At the optB88-vdW level, a nanosheet of β-V$_{2}$O$_{5}$ (1 monolayer) shows an ionization energy of 9.12 eV.
According to PBE+D3(BJ), a nanosheet of SnGeSe$_{4}$ [P2/m] (1 monolayer) has a cleavage energy of 0.38 J/m2.